LuNbO$_{4}$ in P2/c, No. 13; MACE-MPA-0 (machine-learned potential); formation energy from the elements -3.30 eV atom⁻¹
BiSbSe$_{2}$Te in R3m, No. 160, biaxial ε$_{∥}$ = +1.5%, (0001) plane; revPBE+D3; volume per atom 29.9 Å³/atom
Pt$_{2}$AgZn in Pmmm, No. 47, biaxial ε$_{∥}$ = -2%, (100) plane; PET-MAD-S 1.6 (machine-learned potential); total energy per atom referenced to zero strain 7.849 meV per atom; mean in-plane stress (negative in compression) -4.060 GPa
TlCuTiN$_{2}$ in P$\bar{4}$m2, No. 115; RPBE (remark: doubtful: it includes the strain energy of another functional's geometry); formation energy from the elements -0.16 eV atom⁻¹
Cd3Zn3S5Se in Cm, +1% biaxial strain in the (001) plane; optB88-vdW; harmonic mean of the directional hole effective masses 0.363 m₀
Dy5Fe2B7 in Cmmm; PBE; cell parameter a 7.935 Å; b lattice parameter 14.36 Å; lattice parameter c 3.799 Å
AgCdCoF$_{6}$ in P$\bar{3}$1c, No. 163; PBE+U; volume per atom 14.2 Å³/atom
In$_{4}$ScAlN$_{6}$ in P3m1, No. 156, 15 GPa; PBEsol; volume change -8.178 %
LiIn in Pm$\bar{3}$m, No. 221, keeping the RhIn lattice; MACE-MPA-0 (machine-learned potential); Voigt–Reuss–Hill shear modulus 31.74 GPa; Young's modulus E in the Hill approximation 82.56 GPa; C11 90.56 GPa; C12 58.23 GPa; C44 49.74 GPa; Voigt-Reuss-Hill Poisson ratio ν$_{VRH}$ 0.301
Eu6O4Cl3Br in Pmn21; PBE+U; maximum spin magnetic moment on a single atom 6.750 Bohr magnetons
TiAl in R$\bar{3}$m, No. 166; SevenNet-l3i5 (machine-learned potential); volume per atom 16.7 Å³/atom
rutile-type VF$_{2}$, biaxial ε$_{∥}$ = +1%, (001) plane; PW91; maximum spin magnetic moment on a single atom 2.602 Bohr magnetons; total energy per atom referenced to zero strain 0.793 meV per atom; mean in-plane stress (negative in compression) 1.334 GPa